DFT results

Formula & Space group & System & Functional & Energy quantum of the softest of the three localised helium vibrations with the host held fixed [meV] & He vibrational energy ħω (middle of three modes, frozen host lattice) [meV] & Vibrational quantum hν of He in a rigid host (stiffest of three modes) [meV] \\
\hline
dinickel silicide & Pnma & helium trapped by the nickel vacancy, minimum-energy Ni position, He coordination: 5 Si + 8 Ni & r2SCAN & 65 & 71 & 78 \\
cobalt disilicide & Fm3̄m & interstitial helium, ground-state configuration, He adjacent to 8 Si and 6 Co & r2SCAN & 87 & 87 & 87 \\